We ran r2SCAN meta-GGA on orthorhombic MgGeN2 (space group Pna21) and found that its shear modulus is 92 GPa and its Young's modulus is 232 GPa.